compound & symmetry & system & functional & remark & result \\
\hline
first transition state in the aqueous cleavage of the Si-H bond of Si(GeH3)2(SiH3)-H (a cluster model of SiGe) by HF & - & 3 further explicit waters, etchant at 1 mol/L, associative path; at this point: Si-F forms and 2 H transfers & ωB97M-V/SMD//B3LYP-D4 & - & Wiberg bond index of the Si–H bond to the leaving group 0.91; central Si atomic charge (IAO) 0.41 e; IAO charge on the leaving H -0.14 e; Wiberg bond index of the forming Si–F bond 0.26 \\
amorphous InGaZnO4 (cooled at 3 K/ps) & - & O atom (bonded to 3 In; 3.71 Å from the defect) at interstitial H (charge -1; as a hydroxyl; nearest metals In at 2.5 Å, In at 2.5 Å, In at 2.7 Å, Zn at 2.8 Å and Zn at 2.8 Å) & HSE06 on r2SCAN geometries & such values missed their lab check; a learned potential made the glass; it may ionize in a larger cell; metals trap two of the electrons, and in HSE06 such forms are almost never as stable as charge +1; includes a lasting rearrangement of the glass & C_Q(¹⁷O) 3.58 MHz \\
two-step thermal ALD of Mo on Mo(110) (first CpMo(CO)2(NO), then O$_{3}$) & - & doses: 10 Pa for 2 s then 100 Pa for 10 s, with 5 s purges & a mean-field microkinetic model on r2SCAN+rVV10//rev-vdW-DF2 (worse than guessing on published processes) & this model missed its lab check; the model has no sink for the precursor's carbon, so any that stays limits growth; saturation is unsure, as dense layers rebuild the surface; self-limited growth, with solid MoO2 favoured & net Mo loading per cycle at T = 300 °C 0.72 atoms/nm²; net Mo loading per cycle at T = 400 °C 1.6 atoms/nm² \\
amorphous Si$_{3}$N$_{4}$ with NH$_{2}$ and NH surface densities of 4.3 and 4.3 nm⁻², respectively & - & surface Si atom (bonded to 4 N, and to N of the adsorbate; 1.7 Å below the adsorbate-free surface's top heavy atom) beside intact adsorbed NH3, coverage 0.86 per nm² & r2SCAN ΔSCF on r2SCAN+rVV10 geometries & its lab check passed, but had no case like this; one small patch, and a learned potential made the glass; the surface is metastable, as it has a lower form & Si 2p3/2 binding energy (referenced to the vacuum level of the adsorbate-free surface, calibrated to one measured line) 105.50 eV; E$_{B}$(Si 2p3/2) − E$_{B}$(substrate Si 2p3/2) 0.27 eV; Si 2p3/2 CLS in the initial-state approximation, relative to the substrate peak 0.24 eV; final-state (screening) contribution to the Si 2p3/2 binding energy shift from the substrate line 0.03 eV \\
NbRhSi & Pnma & r2SCAN structure, axes b < a < c & LAK + Boltzmann transport with a constant mean free path & the same calculation in r2SCAN missed its lab check; the mean Hall coefficient's sign depends on the scattering that is assumed & ordinary R$_{H}$ at 295 K (H ∥ a, low-field limit, negative if electron-like) 6.33 ×10⁻¹⁰ m³/C; weak-field ordinary Hall coefficient at 295 K with the magnetic field along the b axis 7.55 ×10⁻¹⁰ m³/C; 295 K low-field ordinary Hall coefficient (B along c, electrons negative, holes positive) -5.99 ×10⁻¹⁰ m³/C; direction-averaged initial slope dρ_H/dB of the ordinary Hall resistivity at 295 K (negative if electron-like) 2.63 ×10⁻¹⁰ m³/C \\
bare TiN(100) surface & - & reaction Ru(EtCp)2 → C14H17Ru* + H* (by C-H scission, on the surface's metal atoms; Ru(EtCp)2 = bis(ethylcyclopentadienyl)ruthenium) at a full inhibitor layer of hexamethyldisilazane (bound by SiMe3(NHSiMe3) → Si2C6H18N* + ½ H2; 1.7 per nm²), less one molecule per cell,, 1.78 nm² cell, gas at 10 Pa & transition-state theory on optB88-vdW//r2SCAN+rVV10 & not checked against measurements; assumes that the H is carried off; from a constrained structure, not a true saddle; its electronic state is in doubt; other bonds change too; with estimated vibrations & log10(r$_{net}$ / s⁻¹) per site at 150 °C, competing reactions neglected 2.0; log10(r$_{net}$ / s⁻¹) per site at 250 °C, competing reactions neglected 3.3; log10(r$_{net}$ / s⁻¹) per site at 350 °C, competing reactions neglected 2.7 \\
hexagonal ruthenium & #194 & free-standing (10$\bar{1}$0) slab, 0.94 nm thick,, 8 atomic layers, both faces Ru-terminated and cut 0.78 Å above the next layer, 300 K, current along [0001] & PBEsol on rescaled r2SCAN geometries & not checked against measurements; functionals differ widely on its moments & ballistic electrical conductance per unit transverse length 15.5 G₀/nm; ballistic Landauer conductance per cross-sectional area G/A 1.29 ×10¹⁵ S/m²; ballistic conductance per unit area relative to bulk 0.762; conductivity normalised by its bulk value at the same constant τ 0.414 \\
gas-phase dissociation CF2ClCF2Cl⁻ (much stretched) → CF2ClCF2 + Cl⁻ & - & parent molecule: 1,2-dichlorotetrafluoroethane & ωB97M-V//ωB97X-D3(BJ) & not checked against measurements & ΔE of dissociation at 0 K 0.75 eV \\
bare TiN(100) vs. amorphous SiO$_{2}$ (4.1 OH nm⁻²) & - & initial uptake of RuO4 after the inhibitor trimethoxy(phenyl)silane (100 Pa; a layer with a one-molecule gap in each cell wherever it stays), precursor at 10 Pa & transition-state theory on r2SCAN+rVV10 (no better than guessing on published processes) & this method missed its lab check on sticking probabilities; first steps on ideal surfaces, not a film's selectivity; one patch of a glass that a learned potential made; the limits are for a further step that takes 1 s or no time; the slab has a lower form; this approach missed its lab check on selectivity; uptake on TiN(100) may be too high & lower limit of lg(r_TiN(100)/r_SiO$_{2}$) at 150 °C 11.3; lower limit of lg(r_TiN(100)/r_SiO$_{2}$) at 250 °C 10.0; lower limit of lg(r_TiN(100)/r_SiO$_{2}$) at 350 °C 9.1; upper bound on log10(r_TiN(100)/r_SiO$_{2}$) at 150 °C 23.4; upper bound on log10(r_TiN(100)/r_SiO$_{2}$) at 250 °C 22.0; upper bound on log10(r_TiN(100)/r_SiO$_{2}$) at 350 °C 21.1 \\
IrCl3 adsorbed on Si-terminated IrSi(011) (axes b < a < c) & - & - & RPBE//rev-vdW-DF2 & the same calculation in rev-vdW-DF2 missed its lab check on binding energies; a bond is so stretched that an adsorbate may be little more than its pieces; some starts fell apart, so it may be short-lived & harmonic Gibbs free energy of adsorption at 10 Pa and 200 °C -1.92 eV; harmonic Gibbs free energy of adsorption at 10 Pa and 300 °C -1.64 eV; harmonic Gibbs free energy of adsorption at 10 Pa and 400 °C -1.36 eV \\
O vacancy near the interface of HfO$_{2}$/SiO$_{2}$ on the (001) surface of Si & - & 0.3 Å into the Si from interface 1, the upper (001) face of Si against SiO2, total charge 0, reaction: Si-Si + H2O → Si-OH + H-Si & HISS + transition-state theory with a kT/h prefactor & one path at one site in one model; not checked against measurements & log10(k$_{f}$/s⁻¹) with zero-point energy correction at 125 °C -29.8; log10(k$_{f}$/s⁻¹) with zero-point energy correction at 400 °C -12.1; common logarithm of the zero-point-corrected back-reaction rate in s⁻¹ at 125 °C -9.7; common logarithm of the zero-point-corrected back-reaction rate in s⁻¹ at 400 °C -0.2 \\
elementary step *MoF → *Mo + *F on the Si-terminated tetragonal MoSi$_{2}$(112) surface & - & - & harmonic transition-state theory on rev-vdW-DF2 & this method missed its lab check on barriers & log10 of the forward rate coefficient in s⁻¹ at 200 °C 5.5; log10 of the forward rate coefficient in s⁻¹ at 300 °C 6.7; log10 of the forward rate coefficient in s⁻¹ at 400 °C 7.5; log10 of the site-normalized backward rate constant in s⁻¹ at unit coverages, 300 °C 7.8 \\
rock-salt CaO & - & stress-free, space group Fm-3m, pseudocubic axes a ≤ b ≤ c & DFT (LDA) & this method missed its lab check & lattice constant a 4.706 angstrom; lattice constant b 4.706 angstrom; length of lattice vector c 4.706 angstrom; unit-cell volume per formula unit (V/Z) 26.06 Å3 \\
the aqueous cleavage of the Ga-As bond of Ga(OH)2(H2O)-AsH2 (a cluster model of GaAs) by water & - & no further explicit waters, etchant at 1 mol/L, hydrolysis & PBE0-D3(BJ)/SMD//B3LYP-D4 & this method missed its lab check; the metal has fewer neighbors than in many solids, so may react far more easily than its film; the metal may hold too few waters; ωB97M-V's barriers on metals are below measured ones & Gibbs energy of activation at 25 °C taken as the largest increase from the reactants or any preceding minimum 81.9 kJ mol⁻¹; decadic logarithm of the Eyring–Polanyi rate per bond in s⁻¹ at 25 °C in neat water -1.6 \\
amorphous ternary oxide containing indium and gallium in a mole ratio of 1 to 2 & - & O atom (of a hydroxyl; neighbours In at 2.09 Å (which has 5 O), In at 2.15 Å (6 O); H at 0.977 Å; 0.98 Å from the defect) at an O vacancy holding two H (charge +2; as one H on metal and a hydroxyl; the missing O was bonded to 1 In and 2 Ga; nearest metals Ga at 1.8 Å, In at 2.1 Å, Ga at 2.2 Å, In at 3.3 Å and Ga at 3.6 Å) & LAK ΔSCF on r2SCAN geometries & a learned potential made the glass; the structure isn't a minimum in HSE06; without the cell's charged background, about 0.2 eV higher per unit of positive charge & core-electron binding energy shift ΔCEBE of O 1s from the O mean in the defect-free film 0.82 eV \\
amorphous SiO_x (x = 1.75) in a supercell of composition Si$_{40}$O$_{70}$ & - & reaction Si-Si + H2O → Si-OH + H-Si of one molecule with one Si-Si bond, at one 2.32 Å bond picked for a low transition state and as typical, with the attacked Si bonded to 3 O and 1 Si, and the leaving Si to 3 O and 1 Si at angles of 103°, 111° and 119° to the bond, before the molecule comes & r2SCAN+rVV10 & the glass is a bond-switching model & net atomic charge on the attacked Si (Bader) 2.58 e; Bader effective charge of the departing Si atom 2.35 e \\
MoCl$_{4}$ + N$_{2}$O → MoOCl$_{4}$ + N$_{2}$ (O transfer, gas phase) & - & - & transition-state theory with Eckart tunneling on ωB97M-V//ωB97X-D3(BJ) & this method missed its lab check on rates; spin-contaminated; needs a change of spin, so may be far slower & base-10 logarithm of the bimolecular rate constant in cm³ molecule⁻¹ s⁻¹ for the singlet path at 100 °C in the high-pressure limit -33.2; base-10 logarithm of the bimolecular rate constant in cm³ molecule⁻¹ s⁻¹ for the singlet path at 200 °C in the high-pressure limit -29.1; base-10 logarithm of the bimolecular rate constant in cm³ molecule⁻¹ s⁻¹ for the singlet path at 300 °C in the high-pressure limit -26.4; base-10 logarithm of the bimolecular rate constant in cm³ molecule⁻¹ s⁻¹ for the singlet path at 400 °C in the high-pressure limit -24.3 \\
substrate-free HfO$_{2}$ film 8 cation layers thick, cut parallel to the (110) plane of the monoclinic P21/c crystal & - & with 3 HF taken up on each face per 38 Å² cell & r2SCAN+rVV10 & not checked against measurements; sensitive to the arrangement of H; the k-mesh can miss a band edge & electron affinity measured from the bulk E$_{C}$ to the mean of the two surface vacuum levels 3.46 eV \\
wurtzite AlN with B on 8.33% of the cation sites, with the dopants confined to every second basal plane & - & stress-free, Al44B4N48 cell, uniform polarization reversal through the layered hexagonal structure & DFT-r2SCAN & the same calculation in r2SCAN+rVV10 missed its lab check; real films switch at far lower fields & intrinsic coercive field from the maximum slope of the switching path, forward 33.7 MV/cm; intrinsic coercive field from the maximum slope of the switching path, backward 33.7 MV/cm \\
the gas-phase dissociation ScCl3(C2H4)⁺ (rearranged) → ScCl2(C2H4)⁺ + Cl & - & - & ωB97M-V//ωB97X-D3(BJ) & not checked against measurements & ΔE of dissociation at 0 K 1.38 eV \\
gaseous AlH3(NHMe2) & - & name: (dimethylamine)trihydridoaluminium & ωB97M-V without VV10//ωB97X-D3(BJ) & not checked against measurements & average static electronic dipole polarizability 10.2 Å3 \\
reaction [Si(C$_{6}$H$_{4}$O$_{2}$)$_{2}$(OH)]⁻ + H$_{2}$O ⇌ [Si(C$_{6}$H$_{4}$O$_{2}$)$_{2}$(OH)$_{2}$]²⁻ + H⁺ in aqueous solution & - & ligand, in any protonation state: catecholate & ωB97M-V/SMD//B3LYP-D4 with 12 explicit outer waters & this method missed its lab check; the method's mean absolute error on like measurements is 1.6 log units & pKa (25 °C) 6.3; standard reaction Gibbs energy at 25 °C 35.9 kJ mol⁻¹ \\
bare anatase TiO$_{2}$ (101) slab & - & reaction MoO2Cl* → MoO2* + Cl* (further dissociation; following MoO2Cl2 → MoO2Cl* + Cl*; the grafted Mo is bonded to two O of the surface), 1.16 nm² cell & transition-state theory on ωB97M-V//r2SCAN+rVV10 & not checked against measurements & lg(k/s⁻¹) at 100 °C -1.3; lg(k/s⁻¹) at 200 °C 1.6; lg(k/s⁻¹) at 300 °C 3.4; lg(k/s⁻¹) at 400 °C 4.7 \\
otherwise H-terminated Si(110) & - & reaction SbH3(g) → SbH2* + H* (dissociative adsorption) at two bonded surface atoms (bare Si and bare Si), 1.25 nm² cell & HSE06-D3(BJ)//r2SCAN+rVV10 & not checked against measurements & pre-reaction adsorption energy, negative when bound -0.68 eV; ΔE$_{rxn}$ from the separated reactants to the product -2.93 eV \\
polar Pca2₁ phase of HfO$_{2}$ with 12.5 cat.% Al and 12.5 cat.% Ta & - & stress-free, one quasi-random Hf24Al4Ta4O64 cell & r2SCAN+rVV10 & - & mean net Bader charge of Al 2.60 e; mean net Bader charge of Hf 2.73 e; mean net Bader charge of Ta 3.03 e; mean net Bader charge of O -1.38 e \\
lone Ni adatom on an octahedrally coordinated (1T) SnS$_{2}$ monolayer & - & including any reaction with the surface & HSE06+D3(BJ)//r2SCAN+rVV10 & the same calculation in r2SCAN+rVV10 missed its lab check; it reacts with the surface, and a lower structure may well be missing & energy released on adsorbing a free atom from vacuum (positive if exothermic) 3.40 eV \\
single O$_{2}$ molecule in an interstitial position in amorphous 2:1 Ga-Zn oxide & - & at a site beside a void where it rests at charge 0 as a triplet O2 molecule, with O bonded to no metal, and O bonded to no metal & HSE06 (relaxed in HSE06) & a learned potential made the glass; not checked against measurements, and a related check on crystals missed; one site in one model & U_eff -0.17 eV \\
RuCp2 adsorbed on diamond(100)-(2×1), with one H on each dimer atom & - & coverage 0.99 per nm², intact & r2SCAN+rVV10 & - & closest-contact distance between adsorbate H and surface H atoms not bonded to each other 2.25 angstrom \\
[Pb(HO$_{2}$)(H$_{2}$O)$_{4}$]+ in water & - & roughly square pyramidal, singlet, ligand bound by 1 O, protonated at O; ligand, in any protonation state: peroxide & ωB97M-V/SMD//B3LYP-D4 with no outer waters & - & Wiberg bond order between lead and the coordinating oxygen of the ligand 0.48; minimum lead–water Wiberg bond index 0.15; largest Pb–O(water) Wiberg bond index 0.21 \\
amorphous multicomponent oxide with In, Ga and Zn cations in a mole ratio of 2:3:1 & - & Ga atom (bonded to 5 O; to 4 O without the defect; 2.96 Å from the defect) at interstitial H (charge -1; as H on metal; nearest metals Zn at 1.6 Å, Ga at 1.9 Å, Zn at 2.3 Å, Ga at 2.8 Å and Ga at 3.0 Å) & DFT-r2SCAN & not checked against measurements; a learned potential made the glass; usually not the lowest form at this charge; without the cell's charged background, about 0.2 eV higher per unit of positive charge; with the core hole its sign may differ & initial-state ΔBE(Ga 1s) vs. the Ga mean in the defect-free film -0.21 eV; ΔE$_{B}$(Ga 1s, initial state) with respect to the same site in the defect-free cell -0.32 eV \\
an adatom of O on free-standing monolayer h-BN & - & - & dielectric-dependent range-separated hybrid r2SCAN & such values missed their lab check & ε(+/0) − E$_{v}$ -0.36 eV; absolute (+1/0) transition level (vacuum level = 0) -8.20 eV; ε(0/-) − E$_{v}$ 4.30 eV; absolute (0/-1) transition level (vacuum level = 0) -3.55 eV \\
Se-substituted β-Ga$_{2}$O$_{3}$ (C2/m, Se on O sites, Se/(Se+O) = 2.78 at.%, 1.6×10²¹ cm⁻³) & - & periodic array of neutral dopants, site beside 3 Ga (1 of them tetrahedral), at the undoped r2SCAN lattice, no spin-orbit coupling & HSE06 on r2SCAN geometries & not checked against measurements & number of free carriers each dopant contributes to the host bands 0.00; calculated band gap E$_{g}$ of the undoped host 4.149 eV \\